the study of adsorption in BEEF-vdW (on RPBE's structures) predicts that a (11-22)-oriented Ti4VSi3 surface [P-31m] (slab: large) has a BEEF-vdW ensemble spread of the S* binding energy of 0.30 eV. the study of adsorption in BEEF-vdW (on RPBE's structures) gives a (111)-oriented Cu6Al5 surface [Cmmm] a BEEF-vdW ensemble spread of the S* binding energy of 0.22 eV.